DFT results

With RPBE, we obtain for cubic Mo3Ru (Pm-3n, No. 223) (slab: large) (remark: −2.08 eV on another face) a DFT-RPBE adsorption energy E_ads of O of -1.40 eV.
Calculations on tetragonal Au2InAl2Sn (P-4m2, No. 115) with BEEF-vdW yield a net spin moment of 0.0 Bohr magnetons per atom.